First-principles data

LaIr2B2 in Fddd, gap: HSE06 / r2SCAN, with independent particles / thickness giving an optical density (OD) of 3 at a wavelength of 193 nm: 58 nm / real part of the film's complex refractive index at 193 nm: 2.19 / film k at 193 nm: 1.81
Bi4Ta18O13 in P4/mmm, No. 123, gap: HSE06 / r2SCAN, with independent particles / thickness giving an optical density (OD) of 3 at a wavelength of 193 nm: 52 nm / real part of the film's complex refractive index at 193 nm: 1.73 / film k at 193 nm: 2.07
HgTaSe2 in P-6m2, No. 187, gap: HSE06 / r2SCAN+rVV10, with independent particles / thickness giving an optical density (OD) of 3 at a wavelength of 193 nm: 52 nm / real part of the film's complex refractive index at 193 nm: 1.82 / film k at 193 nm: 2.05
Hg2Ta3Se6 in P3m1, No. 156, gap: HSE06 / PBEsol, with independent particles / thickness giving an optical density (OD) of 3 at a wavelength of 193 nm: 49 nm / real part of the film's complex refractive index at 193 nm: 1.80 / film k at 193 nm: 2.19